Computed values

At the r2SCAN meta-GGA level, Al substituting for Si in IrPtSi$_{4}$ [Fddd] (1 of 16 replaced) shows a DOS within ~0.4 eV of E$_{F}$ of 0.229 states/eV per atom. According to DFT-LDA, Sc substituting for Zr (3-fold site) in Zr$_{3}$AlC$_{2}$ MAX phase [P6$_{3}$/mmc] (16.7% Sc doping) has a DOS within ~0.4 eV of E$_{F}$ of 0.408 states/eV per atom. According to optB88-vdW, CeNi$_{2}$Al$_{3}$ [P6/mmm] has a DOS within ~0.4 eV of E$_{F}$ of 1.624 states/eV per atom. According to r²SCAN+rVV10, Co substituting for Al (site 2 of 2) in Al$_{4}$Zr$_{2}$C$_{5}$ [C2/m] (1 of 12 replaced) has a DOS within ~0.4 eV of E$_{F}$ of 0.225 states/eV per atom, a DOS spin polarization near E$_{F}$ of 4.69 %, a total spin magnetic moment of the cell of 2.486 μ_B and a maximum local spin moment of 1.899 μ_B. According to DFT-LDA, Sn substituting for Nb in VNbO$_{4}$ [I$\bar{4}$m2] (20% Sn doping) has a DOS within ~0.4 eV of E$_{F}$ of 0.497 states/eV per atom, a DOS spin polarization near E$_{F}$ of 88.00 %, a total spin magnetic moment of the cell of 8.762 μ_B and a maximum local spin moment of 1.665 μ_B. At the DFT (PBEsol) level, Zn substituting for Ge (6-fold site) in Ca$_{3}$Mg$_{4}$Ge$_{4}$ [C2/m] (1 of 12 replaced) shows a DOS within ~0.4 eV of E$_{F}$ of 0.257 states/eV per atom. According to r2SCAN meta-GGA, Bi substituting for Mo in MoP [P3m1] (1 of 18 replaced) has a DOS within ~0.4 eV of E$_{F}$ of 0.382 states/eV per atom. According to r2SCAN meta-GGA, Ge substituting for Ga in Ti$_{3}$Pt$_{2}$Ga [P4/mmm] (1 of 4 replaced) has a DOS within ~0.4 eV of E$_{F}$ of 0.883 states/eV per atom. According to r2SCAN meta-GGA, Sr4MgIn3 [R-3m] has a DOS within ~0.4 eV of E$_{F}$ of 0.572 states/eV per atom, an arithmetic mean of the Voigt and Reuss shear moduli of 18.81 GPa, an aggregate Young's modulus Y (VRH) of 46.20 GPa, an elastic tensor component C$_{11}$ of 61.60 GPa, an elastic tensor component C$_{12}$ of 15.55 GPa and an elastic tensor component C$_{13}$ of 7.91 GPa. At the DFT (PBEsol) level, a neutral Ca-on-Au antisite (site 4 of 5) in BaCaAu$_{10}$ [Pmmm] (24-atom simulation cell) shows a DOS within ~0.4 eV of E$_{F}$ of 0.407 states/eV per atom. At the vdW-DF level, As substituting for Si in Mg$_{2}$LaSi$_{2}$ [I4/mmm] (4.17% As doping) shows a DOS within ~0.4 eV of E$_{F}$ of 0.419 states/eV per atom. At the HSE06 hybrid DFT level, PtCuZn3Sn2 [P63/mmc] shows a DOS within ~0.4 eV of E$_{F}$ of 0.217 states/eV per atom.